Simulation summary

| Crystal | Case | Method | Remark | Segregation energy from a substitutional site in bulk RhAl (negative if bound) (most stable site) [eV] |
|---|---|---|---|---|
| Cu substituting for Al at the Σ3 (111)[1-10] symmetric tilt grain boundary in RhAl with the CsCl structure | 0.61 nm² per solute atom | PBEsol | not checked against measurements | -0.25 |